At the HSE level, substitutional C at the O site with added H near the interface between amorphous Al2O3 and bixbyite In2O3(001) (distance to interface 1: 6.2 Å, bixbyite In2O3 side) (remark: one site in one model; a metastable level; this method missed its lab check) shows a +2/+1 ionization level above the VBM of bixbyite In2O3 of 2.25 eV and a 0/-1 ionization level above the VBM of bixbyite In2O3 of 2.21 eV.